F8 K3 Ta1 (P6$_3$mc), element: F, temperature: 800, vacancies: 0 by PET-MAD corrected by r2SCAN+rVV10, by classical dynamics (remark: an upper limit) → log D$_{tr}$ (or upper bound) for F in the ideal lattice from DFT-corrected MLIP MD at T = 800 K -8.30 cm²/s, log₁₀ σ_F (ionic, 800 K, perfect crystal, value or upper limit) -3.34 log₁₀ of S/cm
F27 Nb4 Sc4 (P$\bar{1}$), element: F, temperature: 800, vacancies: 0 by PET-OMat corrected by r2SCAN, by classical dynamics (remark: an upper limit) → log D$_{tr}$ (or upper bound) for F in the ideal lattice from DFT-corrected MLIP MD at T = 800 K -6.91 cm²/s, log₁₀ σ_F (ionic, 800 K, perfect crystal, value or upper limit) -2.00 log₁₀ of S/cm
Bi1 F6 Rb1 Sr1 (Cm), element: F, temperature: 800, vacancies: 0 by PET-MAD corrected by r2SCAN+U, by classical dynamics → log D$_{tr}$ (or upper bound) for F in the ideal lattice from DFT-corrected MLIP MD at T = 800 K -5.41 cm²/s, log₁₀ σ_F (ionic, 800 K, perfect crystal, value or upper limit) -0.32 log₁₀ of S/cm, Arrhenius barrier E$_{act}$ for F diffusion in the ideal crystal, by MD with a DFT-corrected force field 0.50 eV
Ba1 F6 Pb2 (I4/mmm), element: F, temperature: 800, vacancies: 0 by PET-MAD corrected by r2SCAN+U, by classical dynamics → log D$_{tr}$ (or upper bound) for F in the ideal lattice from DFT-corrected MLIP MD at T = 800 K -4.83 cm²/s, log₁₀ σ_F (ionic, 800 K, perfect crystal, value or upper limit) 0.28 log₁₀ of S/cm, Arrhenius barrier E$_{act}$ for F diffusion in the ideal crystal, by MD with a DFT-corrected force field 0.27 eV